Task: estimate the PET-OMat-S (machine-learned potential) result for AlCoVLi in F$\bar{4}$3m (-1.2% (001) biaxial strain) (remark: without LO-TO splitting).
Answer: top zone-centre optical mode 520 cm⁻¹

Task: estimate the r2SCAN+D3(BJ) result for Re$_2$WS$_5$Te in Cm.
Answer: volumetric mass density 8.032 g/cm^3, average distance from each atom to its closest neighbor 2.399 angstrom, lattice constant a 13.10 angstrom, unit cell dimension b 3.130 angstrom, lattice parameter c 9.942 angstrom and β (conventional cell) 121.1 deg

Task: estimate the DD-RSH-CAM result for PdLiCsF$_6$ in P312.
Answer: calculated minimum direct band gap 9.239 eV

Task: estimate the MACE-MPA-0 (machine-learned potential) result for PtMo$_3$Nb$_2$Ta$_2$ in Pmmm.
Answer: volume per atom 16.9 A^3/atom

Task: estimate the TASK result for Pb$_2$Ge$_2$STe$_3$ in R3m.
Answer: direction-averaged hole mass m$_h$ (harmonic mean) 0.678 m₀

Q: What does HSE06 give for AlNbO4 in P2/c (-2% biaxial strain in the (100) plane)?
A: The calculated band gap is 4.87 eV.

Task: estimate the HSE06 result for AlInS$_2$ in I4/mcm (remark: without LO-TO splitting).
Answer: top zone-centre optical mode 524 cm⁻¹

Q: What does SCAN+rVV10 give for Hg3BiClI2 in Pm?
A: The formation energy per atom is -0.38 eV/atom.

Q: What does r2SCAN+rVV10 give for TlPbRbBr$_6$ in P312?
A: The formation energy per atom is -1.24 eV/atom.

Q: What does r2SCAN give for ZnAu$_2$Y$_2$La in I4mm?
A: The volumetric mass density is 8.883 g/cm^3, the average distance from each atom to its closest neighbor is 3.113 angstrom, the lattice constant a is 5.168 angstrom, the lattice parameter c is 21.72 angstrom, the mean Y–neighbor distance (8 nearest neighbors) is 3.135 angstrom and the mean La–neighbor distance (8 nearest neighbors) is 3.199 angstrom.

Task: estimate the PBEsol result for Sn$_8$AuAg in C222 (remark: without LO-TO splitting).
Answer: top zone-centre optical mode 148 cm⁻¹

Task: estimate the PBEsol result for LuAl2GaN4 in Pmm2.
Answer: formation energy per atom -1.18 eV/atom